Simulation summary

Mg2IrZn2 (space group C2/c, No. 15), point defect Au_Zn, 1 in 12; HSEsol; density of states within about 0.4 eV of the Fermi level: 0.271 states/eV per atom
Ga4AlSb5 (space group I-4, No. 82); HSE; calculated band gap: 1.12 eV [experiment: Al0.2Ga0.8Sb (alloy, F-43m): band gap 0.94 eV (300 K, cast ingot, p-type 8.6e17 to 2.8e18 cm-3, optical)]